{"formula": "B1 Cd3 N3", "sg": "P4/mmm, tetragonal", "xc": "r2SCAN", "elastic modulus C33 [GPa]": 183.7, "elastic modulus C44 [GPa]": 25.49, "Poisson's ratio (Voigt–Reuss–Hill average)": 0.366, "speed of sound (longitudinal, polycrystalline) [km s⁻¹]": 4.907, "transverse elastic wave velocity in the polycrystal [km s⁻¹]": 2.256, "Debye temperature (elastic) [K]": 317.5}
{"formula": "AgGaSTe", "sg": "Ima2", "case": "at 4.5 GPa", "xc": "PET-OMat-S (machine-learned potential)", "volume per atom [A^3/atom]": 22.2}
{"formula": "Mg4 Rb1 Sb3", "sg": "P4/mmm, tetragonal", "xc": "PBEsol", "remark": "doubtful", "static k value": 16.0}
{"formula": "BeHg4Se5", "sg": "I-4", "case": "-0.8% biaxial strain in the (100) plane", "xc": "SOGGA", "strain energy [meV per atom]": 0.608, "average in-plane normal stress (+ tensile, − compressive) [GPa]": -0.474}